r2SCAN gives YSc4N5 (C2/m) a formation energy of -2.09 eV per atom. r2SCAN predicts that Al2 B5 (P63/mmc) has a formation energy of 0.15 eV per atom. r2SCAN gives Nb3Ge5 (C2) a formation energy of -0.31 eV per atom. vdW-DF3-opt2 gives S2 Sb2 Te1 (R3m) a formation energy of -0.23 eV per atom. r²SCAN+rVV10 predicts that Bi1 Pd2 S6 Zr1 (P2/m) has a formation energy of -0.77 eV per atom. r2SCAN predicts that Cl1 Cs1 O4 (I4/mmm) has a formation energy of -0.73 eV per atom. Experiment gives Cl1 Cs1 O4 (Pnma) a formation enthalpy of -443.1 kJ/mol, or -0.7654 eV/atom (298 K). r2SCAN gives Cl1 F4 K1 Rb2 Se1 Zr1 (Imm2) a formation energy of -2.95 eV per atom. r2SCAN predicts that Cs2 Mo1 O5 (P1) has a formation energy of -1.90 eV per atom.